DFT results

| crystal | space group | functional | remark | mixing energy relative to PtAgCu<sub>2</sub>Al<sub>6</sub> and PtIrCu<sub>2</sub>Al<sub>6</sub> in the P3m1 structure [meV atom⁻¹] |
|---|---|---|---|---|
| Pt2AgIrCu4Al12 | Cm | r2SCAN | doubtful: it includes the strain energy of another functional's geometry | -8.609 |